## BiOBr, sheet, on the lattice of BiOCl
HSE06@PBE results
electron affinity χ: 4.39 eV

## orthorhombic Sc4BiSe3 (space group No. 47)
HSE06 results
average DOS within approximately ±0.2 eV of the Fermi level: 0.416 states/eV per atom